Simulation summary

4H-SiC (space group P63mc), C on Si's site next to C on Si's site, 4H polytype, charge +1, spin 1/2, on the quasi-cubic site of Si and the quasi-cubic site of Si, about C1 symmetry, nucleus: C with 1 C at 1.56 Å and 2 Si at 1.90 to 1.91 Å, with the most spin by DFT-HSE06 → A_iso(¹³C) 96.2 MHz, dipolar part of the ¹³C hyperfine interaction, (A∥ − A_iso)/2 62.4 MHz, spin-up minus spin-down electron count in the atom's Voronoi cell 0.689 electrons, site-projected net spin of s character (PAW sphere) 0.026 electrons, atomic p spin population ρp (PAW sphere) 0.351 electrons
C (space group Fd-3m), Al on C's site next to a vacancy of C, charge 0, spin 1/2, about Cs symmetry, nucleus: C with 4 C at 1.54 to 1.56 Å, 2.46 Å from the atom with the most spin by PBEsol on HSE06 geometries → A_iso(¹³C) 10.0 MHz, dipolar part of the ¹³C hyperfine interaction, (A∥ − A_iso)/2 2.47 MHz, spin-up minus spin-down electron count in the atom's Voronoi cell 0.018 electrons